Calculations on monoclinic V3As2O9 (space group #4) with r2SCAN+U yield a shear modulus of 34 GPa and a Young's modulus of 82 GPa.

Calculations on monoclinic Cs6InSb3 (space group #11) with r2SCAN+rVV10 yield a shear modulus of 8 GPa and a Young's modulus of 20 GPa.

With r2SCAN+U, we obtain for tetragonal Cu8GeSi3O16 (space group #115) a shear modulus of 62 GPa and a Young's modulus of 159 GPa.

With DFT-r2SCAN, we obtain for Mn2Ir (space group Cmcm) a shear modulus of 102 GPa and a Young's modulus of 251 GPa.

Calculations on tetragonal ScNb3Fe3CoAl16 (space group #99) with DFT-r2SCAN yield a shear modulus of 89 GPa and a Young's modulus of 217 GPa.

With DFT-r2SCAN, we obtain for rhombohedral LiBe4BN4 (space group #166) a shear modulus of 55 GPa and a Young's modulus of 147 GPa.

Calculations on triclinic Nb3V2O8 (space group #2) with DFT-r2SCAN yield a shear modulus of 90 GPa and a Young's modulus of 232 GPa.

With DFT-r2SCAN, we obtain for rhombohedral MnCoAl2 (space group #166) a shear modulus of 71 GPa and a Young's modulus of 176 GPa.

With r2SCAN+U, we obtain for NiFeInO4 (space group P21/m) a shear modulus of 57 GPa and a Young's modulus of 153 GPa.

With DFT-r2SCAN, we obtain for orthorhombic YNiZn4 (space group #63) a shear modulus of 29 GPa and a Young's modulus of 78.4 GPa.

With DFT-r2SCAN, we obtain for rhombohedral MoCrB4 (space group #166) a shear modulus of 218 GPa and a Young's modulus of 513 GPa.

With r2SCAN+rVV10, we obtain for trigonal HgAs2O6 (space group #162) a shear modulus of 48 GPa and a Young's modulus of 129 GPa.